## LaCuOS(100) surface [P4/nmm, No. 129], 3.9 Å film
r2SCAN meta-GGA results
average distance from each atom to its closest neighbor: 2.280 Å
separation of the film's two opposite outermost atomic planes: 2.674 Å
separation of the closest pair of atoms: 2.270 Å

## RhCo(11-20) surface [P-6m2, No. 187], 6.6 Å film
DFT (PBE) results
average distance from each atom to its closest neighbor: 2.484 Å
separation of the film's two opposite outermost atomic planes: 5.292 Å
separation of the closest pair of atoms: 2.402 Å

## ordered Hf0.5Zr0.5O2(010) surface [Pc, No. 7], 10.0 Å film
DFT-LDA results
average distance from each atom to its closest neighbor: 2.043 Å
separation of the film's two opposite outermost atomic planes: 9.180 Å
separation of the closest pair of atoms: 1.952 Å

## Na2CeYSe4(010) surface [C2/m, No. 12], 4.2 Å film
DFT (PBEsol) results
average distance from each atom to its closest neighbor: 2.751 Å
separation of the film's two opposite outermost atomic planes: 2.755 Å
separation of the closest pair of atoms: 2.674 Å

## Sn3S2Se4 [Cm, No. 8], two-dimensional structure, 1 layer
PBE+D3(BJ) results
average distance from each atom to its closest neighbor: 2.650 Å
thickness d from the bottommost to the topmost atom: 3.262 Å
cell parameter a: 3.767 Å
b-axis lattice constant: 19.55 Å

## ordered Ge0.5Si0.5O2(100) surface [P-421m, No. 113], 6.5 Å film
DFT (PBE) results
average distance from each atom to its closest neighbor: 1.775 Å
separation of the film's two opposite outermost atomic planes: 6.271 Å
separation of the closest pair of atoms: 1.714 Å

## PbGe(110) surface [F-43m, No. 216], 6.8 Å film
DFT (PBE) results
average distance from each atom to its closest neighbor: 2.799 Å
separation of the film's two opposite outermost atomic planes: 5.292 Å
separation of the closest pair of atoms: 2.791 Å

## TiO2, (110)-oriented slab, about 13 Å thick, with Se for the outermost O
DFT-LDA results
average distance from each atom to its closest neighbor: 1.946 Å
thickness d from the bottommost to the topmost atom: 14.03 Å
distance from a substituted site to the nearest host atom in the film: 2.494 Å

## PdTeSe [P3m1], (11-20) surface, 7.8 Å film
DFT (PBE) results
average distance from each atom to its closest neighbor: 2.585 Å
separation of the film's two opposite outermost atomic planes: 6.381 Å
separation of the closest pair of atoms: 2.549 Å

## IrPtAl2(110) surface [P4/mmm, No. 123], 4.1 Å film
DFT (PBE) results
average distance from each atom to its closest neighbor: 2.622 Å
separation of the film's two opposite outermost atomic planes: 2.043 Å
separation of the closest pair of atoms: 2.604 Å

## Fe2AsCl [P4mm, No. 99], two-dimensional structure, 4 layers
rev-vdW-DF2 results
average distance from each atom to its closest neighbor: 2.425 Å
thickness d from the bottommost to the topmost atom: 21.56 Å
mean layer spacing: 6.040 Å

## chalcopyrite CuInSe2(110) surface [I-42d, No. 122], 8.2 Å film
DFT (PBEsol) results
average distance from each atom to its closest neighbor: 2.403 Å
separation of the film's two opposite outermost atomic planes: 6.648 Å
separation of the closest pair of atoms: 2.307 Å